Within r2SCAN+U+rVV10, Fe2VCl8 (C2/m) is found to have an average Bader volume of Fe of 11.2 Å³, an average Bader volume of V of 10.5 Å³ and an average Bader volume of Cl of 30.0 Å³.
MgMn5O8 (No. 119) was studied in HSE06 hybrid DFT, where its largest absolute integrated magnetization in any Mn atomic sphere equals 4.04 μB.